{"formula": "trigonal Ga₅AlB₂N₈", "sg": "No. 156", "case": "at 3 GPa", "xc": "PBEsol", "volume per atom [Å³ per atom]": 9.8}
{"formula": "monoclinic C₂H₆Hg₂O₆S₂", "sg": "No. 15", "case": "at 1.5 GPa", "xc": "r2SCAN+D3(BJ)", "largest Hg–ligand distance in the first coordination shell [Å]": 2.241, "volumetric strain [%]": -5.836}
{"formula": "monoclinic Pb₂CdZnSe₄", "sg": "No. 6", "case": "at 2 GPa", "xc": "DSH", "theoretical band-gap energy [eV]": 1.81}
{"formula": "orthorhombic TiSiGe", "sg": "No. 38", "case": "-0.75% biaxial strain in the (010) plane", "xc": "HSE06", "electronic DOS in a window of about ±0.2 eV centered on the Fermi energy [states/eV per atom]": 0.180}
{"formula": "trigonal Hf₄SnS₃Se₇", "sg": "No. 156", "case": "-1.6% uniaxial strain along [1-100]", "xc": "HSE06+D3", "theoretical lowest direct bandgap [eV]": 1.762, "energy difference ΔE with respect to the unstrained lattice [meV/atom]": 2.528, "σ_uniaxial (tensile > 0) [GPa]": -1.969}
{"formula": "trigonal PtCu₅Co₄", "sg": "No. 156", "xc": "EAM (force field)", "remark": "without LO-TO splitting", "ω_max(Γ) [cm⁻¹]": 302}
{"formula": "tetragonal Pb₃In₂O₅Se", "sg": "No. 123", "xc": "SevenNet-0 (machine-learned potential)", "remark": "without LO-TO splitting", "ω_max(Γ) [cm⁻¹]": 606}
{"formula": "tetragonal V₂CrIr₉", "sg": "No. 123", "xc": "HSE12", "total magnetic moment per atom [μ_B/atom]": 0.19}
{"formula": "orthorhombic ZnGaNO", "sg": "No. 29", "case": "+3% uniaxial strain along [100]", "xc": "r2SCAN", "lattice constant a [Å]": 5.740, "lattice constant b [Å]": 6.351, "lattice parameter c [Å]": 5.185, "ρ [g/cm³]": 5.801, "mean NN distance [Å]": 1.943, "shortest Ga–X distance (X in the first shell) [Å]": 1.924}
{"formula": "trigonal NaAgBaFeV₂O₈", "sg": "No. 156", "xc": "r2SCAN", "volume per atom [Å³ per atom]": 12.9}
{"formula": "L10 TiRh", "xc": "PET-OMat-S (machine-learned potential)", "C44 [GPa]": 57.13, "Voigt-Reuss-Hill Poisson ratio ν_VRH": 0.367, "polycrystalline longitudinal sound velocity [km/s]": 5.533, "transverse elastic wave velocity in the polycrystal [km/s]": 2.532, "Debye characteristic temperature from elastic data [K]": 344.7, "measured": "TiRh (phase not stated): Debye temperature = 383 K (calorimetric)"}
{"formula": "MoAs2", "sg": "C2/m", "case": "+1.2% biaxial strain in the (001) plane", "xc": "SCAN+rVV10", "electronic DOS in a window of about ±0.2 eV centered on the Fermi energy [states/eV per atom]": 0.359}
{"formula": "cubic W₃Ge", "sg": "No. 223", "xc": "PET-OMAD-S (machine-learned potential)", "volume per atom [Å³ per atom]": 15.1}
{"formula": "BaAl2Hf2O8", "sg": "P-3", "xc": "SevenNet-l3i5 (machine-learned potential)", "volume per atom [Å³ per atom]": 18.1}
{"formula": "monoclinic SrPb₅Te₆", "sg": "No. 12", "case": "+3% biaxial strain in the (001) plane", "xc": "PBEsol", "conduction-band effective mass [m_e]": 0.18}
{"formula": "monoclinic Sc₄P₂Se₃", "sg": "No. 12", "xc": "HSE06", "volume per atom [Å³ per atom]": 22.7}
{"formula": "rhombohedral Y₆WS₁₂", "sg": "No. 148", "case": "-1.6% biaxial strain in the (0001) plane", "xc": "r2SCAN0", "theoretical lowest direct bandgap [eV]": 2.291}
{"formula": "tetragonal La₂CrIr₃P₄", "sg": "No. 115", "xc": "rMGGAC", "electronic DOS in a window of about ±0.2 eV centered on the Fermi energy [states/eV per atom]": 0.332, "spin polarization ratio near the Fermi energy [%]": -0.86, "largest on-site spin moment [μB]": 3.257}
{"formula": "hexagonal DyFe₃B₂", "sg": "No. 191", "xc": "r2SCAN", "remark": "doubtful", "heat of formation [eV/atom]": -0.20}
{"formula": "triclinic Ga₅NPAs₃", "sg": "No. 1", "case": "Cm order with 37% unlike pairs", "xc": "OFR2", "remark": "doubtful: it includes the strain energy of another functional's geometry", "E − E(Cm order, 42% unlike pairs) [meV/atom]": 3.756}
{"formula": "cubic TiV₂Mo", "sg": "No. 225", "xc": "r2SCAN", "bulk modulus B [GPa]": 186}
{"formula": "tetragonal Zr₄CuIn₃", "sg": "No. 123", "case": "on the lattice of Zr4AuIn3", "xc": "SevenNet-0 (machine-learned potential)", "C44 [GPa]": 36.99, "Voigt-Reuss-Hill Poisson ratio ν_VRH": 0.395, "polycrystalline longitudinal sound velocity [km/s]": 4.032, "transverse elastic wave velocity in the polycrystal [km/s]": 1.681, "Debye characteristic temperature from elastic data [K]": 202.0}
{"formula": "rhombohedral Ni₂AuAl₄", "sg": "No. 166", "case": "on the lattice of Ni2CuAl4", "xc": "r2SCAN+rVV10", "electronic DOS in a window of about ±0.2 eV centered on the Fermi energy [states/eV per atom]": 0.430}
{"formula": "orthorhombic FeC₄O₄", "sg": "No. 72", "xc": "r2SCAN+rVV10", "theoretical band-gap energy [eV]": 2.35}